Computed values

Task: estimate the PBEsol result for Li2SiSe2S in Cc.
Answer: relative permittivity ε<sub>r</sub> (electronic contribution, averaged over directions) 5.005 and long-wavelength refractive index n<sub>∞</sub> averaged over polarisation directions 2.237

Task: estimate the r2SCAN+D4 result for CaLi<sub>2</sub>Na<sub>2</sub>P<sub>2</sub> in R-3m, no. 166 (uniaxial strain ε = -0.8% along [1-100]).
Answer: relative permittivity ε<sub>r</sub> (electronic contribution, averaged over directions) 6.514 and long-wavelength refractive index n<sub>∞</sub> averaged over polarisation directions 2.552

Q: What does r2SCAN+D3(BJ)-ATM give for HfZn<sub>2</sub>O<sub>4</sub> in C2/m, no. 12?
A: The relative permittivity ε<sub>r</sub> (electronic contribution, averaged over directions) is 3.923 and the long-wavelength refractive index n<sub>∞</sub> averaged over polarisation directions is 1.981.

Q: What does PBEsol give for ScLuAs<sub>2</sub>O<sub>8</sub> in I-4, no. 82?
A: The relative permittivity ε<sub>r</sub> (electronic contribution, averaged over directions) is 4.445, the long-wavelength refractive index n<sub>∞</sub> averaged over polarisation directions is 2.108 and the optical anisotropy Δn (n<sub>e</sub> − n<sub>o</sub>) is -0.061.

Q: What does AM05 give for BaBiAsO6 in P312?
A: The relative permittivity ε<sub>r</sub> (electronic contribution, averaged over directions) is 4.071, the long-wavelength refractive index n<sub>∞</sub> averaged over polarisation directions is 2.018 and the optical anisotropy Δn (n<sub>e</sub> − n<sub>o</sub>) is -0.314.

Task: estimate the AK13 result for InAl2N3 in P3m1 (+2.25% biaxial strain in the (10-10) plane, other dimensions held).
Answer: relative permittivity ε<sub>r</sub> (electronic contribution, averaged over directions) 5.010 and long-wavelength refractive index n<sub>∞</sub> averaged over polarisation directions 2.238

Q: What does r2SCAN+D3(BJ)-ATM give for RhClIBr in C2?
A: The relative permittivity ε<sub>r</sub> (electronic contribution, averaged over directions) is 6.170 and the long-wavelength refractive index n<sub>∞</sub> averaged over polarisation directions is 2.484.

Task: estimate the r²SCAN result for MgZn4S4Te in P1.
Answer: relative permittivity ε<sub>r</sub> (electronic contribution, averaged over directions) 5.544 and long-wavelength refractive index n<sub>∞</sub> averaged over polarisation directions 2.355

Q: What does PBEsol give for BiSbNb2O8 in Cm?
A: The relative permittivity ε<sub>r</sub> (electronic contribution, averaged over directions) is 6.551 and the long-wavelength refractive index n<sub>∞</sub> averaged over polarisation directions is 2.559.

Q: What does r²SCAN give for Sc<sub>3</sub>Na<sub>2</sub>KSe<sub>6</sub> in Cm, no. 8?
A: The relative permittivity ε<sub>r</sub> (electronic contribution, averaged over directions) is 6.067 and the long-wavelength refractive index n<sub>∞</sub> averaged over polarisation directions is 2.463.

Q: What does r2SCAN+D3(BJ) give for Zn<sub>4</sub>MgS<sub>4</sub>Se in R3m, no. 160?
A: The relative permittivity ε<sub>r</sub> (electronic contribution, averaged over directions) is 5.223, the long-wavelength refractive index n<sub>∞</sub> averaged over polarisation directions is 2.285 and the optical anisotropy Δn (n<sub>e</sub> − n<sub>o</sub>) is -0.022.

Task: estimate the r2SCAN+D3(BJ) result for SnTiMg<sub>2</sub>O<sub>6</sub> in R3, no. 146.
Answer: relative permittivity ε<sub>r</sub> (electronic contribution, averaged over directions) 4.035, long-wavelength refractive index n<sub>∞</sub> averaged over polarisation directions 2.009 and optical anisotropy Δn (n<sub>e</sub> − n<sub>o</sub>) -0.185

Q: What does PBEsol give for AgLaLi<sub>2</sub>I<sub>6</sub> in P-3m1, no. 164?
A: The relative permittivity ε<sub>r</sub> (electronic contribution, averaged over directions) is 3.123, the long-wavelength refractive index n<sub>∞</sub> averaged over polarisation directions is 1.767 and the optical anisotropy Δn (n<sub>e</sub> − n<sub>o</sub>) is 0.090.

Q: What does PBEsol give for AlCd<sub>2</sub>AgS<sub>4</sub> in I-42m, no. 121 (remark: doubtful)?
A: The relative permittivity ε<sub>r</sub> (electronic contribution, averaged over directions) is 6.223, the mean κ<sub>lat</sub> (T = 300 K) is 2.936 W m-1 K-1, the phonon thermal conductivity perpendicular to the c-axis at 300 K is 3.052 W m-1 K-1, the c-axis phonon thermal conductivity κ<sub>ph</sub> at T = 300 K is 2.703 W m-1 K-1, the orientation-averaged phonon thermal conductivity at 300 K for isotopically pure material is 2.958 W m-1 K-1 and the long-wavelength refractive index n<sub>∞</sub> averaged over polarisation directions is 2.495.

Task: estimate the PBEsol result for LuLa<sub>3</sub>N<sub>2</sub>Se<sub>2</sub>F<sub>2</sub> in Cm, no. 8.
Answer: relative permittivity ε<sub>r</sub> (electronic contribution, averaged over directions) 6.194 and long-wavelength refractive index n<sub>∞</sub> averaged over polarisation directions 2.489

Q: What does PBEsol give for MgBa<sub>2</sub>Te<sub>2</sub>I<sub>2</sub> in I4/mmm, no. 139?
A: The relative permittivity ε<sub>r</sub> (electronic contribution, averaged over directions) is 5.607 and the long-wavelength refractive index n<sub>∞</sub> averaged over polarisation directions is 2.368.